Computed values

1. intermetallic Ag<sub>15</sub>ZnIn<sub>4</sub> [P4/mmm, tetragonal]: r2SCAN real part of the dielectric function at 633 nm -20, ε″(633 nm) 7.9
2. Hg3AsSe4Br [P63mc]: r2SCAN with spin–orbit coupling spin-splitting energy ΔE (VB) 67 meV, conduction-band spin splitting 0.00 meV
3. Y5Al3 [I4/mcm]: r2SCAN mean net atomic charge of Y from Bader analysis 1.26 e, mean net atomic charge of Al from Bader analysis -2.10 e
4. cobalt aluminum osmium oxide (CoAlOsO<sub>6</sub>) [P-31c, trigonal]: r2SCAN+U calculated E<sub>gap</sub> 0.0 eV
5. intermetallic SrCaCuAu [Amm2, orthorhombic]: r2SCAN compression modulus 40 GPa
6. ordered NiIn<sub>0.5</sub>Ga<sub>2.5</sub> [Immm, orthorhombic]: r2SCAN modulus of the indium nuclear quadrupole coupling e²Qq/h 441 MHz, highest ν<sub>NQR</sub>(In) 73.5 MHz
7. Sc<sub>8</sub>GeSe<sub>4</sub>S<sub>3</sub> [R-3m, rhombohedral]: r2SCAN (remark: metallic, and in good metals electrons carry most of the heat) ratio of bulk modulus to shear modulus 1.62, speed of sound (longitudinal) 6.08 km/s, v<sub>t</sub> 3.54 km/s, average sound velocity 3.93 km/s, θ<sub>D</sub> 435 K, minimum lattice contribution to the thermal conductivity 1.0 W/(m K)
8. sodium yttrium neptunium sulfide (Na<sub>3</sub>YNp<sub>2</sub>S<sub>6</sub>) [C2/m, monoclinic]: r2SCAN effective mass of electrons 0.42 mₑ